DFT results

Task: estimate the r²SCAN result for LuLi2Ag3 in P-3m1, #164 (remark: doubtful: the cell and its end members may not have kept one structure).
Answer: excess enthalpy over a mechanical mixture of C2/m LuAg5 and C2/m LuLi5 -139.1 meV atom⁻¹